DFT results

Within r2SCAN, tetragonal TaWMo6 (No. 123) is found to have an enthalpy of formation of -0.07 eV per atom.
Within r2SCAN+rVV10, triclinic (NH4)2TiP4O13 (No. 2) is found to have an enthalpy of formation of -1.83 eV per atom.
Within r2SCAN+rVV10, monoclinic Na2PmErTe4 (No. 10) is found to have an enthalpy of formation of -1.56 eV per atom.
YSc3Au2 (Pmc21) was studied in r2SCAN, where its enthalpy of formation equals -0.71 eV per atom.
monoclinic NbVNi4 (No. 12) was studied in r2SCAN, where its enthalpy of formation equals -0.21 eV per atom.
Within r2SCAN, hexagonal Ce2CoSi3 (No. 191) is found to have an enthalpy of formation of -0.74 eV per atom.
Within r2SCAN, tetragonal La5ZnIn4 (No. 123) is found to have an enthalpy of formation of -0.58 eV per atom.
Within r2SCAN, Zr3NiPd3As4 (Pm) is found to have an enthalpy of formation of -0.91 eV per atom.
Within r2SCAN, orthorhombic SrAu3Sn3 (No. 59) is found to have an enthalpy of formation of -0.43 eV per atom.
rhombohedral BaSr2Re2O9 (No. 166) was studied in r2SCAN, where its enthalpy of formation equals -2.48 eV per atom.
Within r2SCAN, orthorhombic Ru5Al6Ge (No. 71) is found to have an enthalpy of formation of -0.64 eV per atom.
Within r2SCAN+U, CoTiRuO6 (P-31c) is found to have an enthalpy of formation of -1.79 eV per atom.